Formula	Case	Theory	Remark	Initial-state O 1s core-level shift (CLS) from the mean O binding energy in the defect-free film [eV]	Initial-state chemical shift of the O 1s XPS binding energy from the same atom's defect-free value [eV]
amorphous InGaZnO4	O atom (bonded to 2 In and 2 Ga; to 1 In and 2 Ga without the defect; 3.25 Å from the defect) at an O vacancy holding two H (charge +2; as one H on metal and a hydroxyl; the missing O was bonded to 2 Ga and 1 Zn; nearest metals Ga at 1.8 Å, Ga at 1.9 Å, Zn at 2.5 Å, Zn at 3.9 Å and Ga at 3.9 Å)	r2SCAN meta-GGA	not checked against measurements; a learned potential made the glass; without the cell's charged background, about 0.2 eV higher per unit of positive charge; with the core hole its sign may differ	0.39	0.47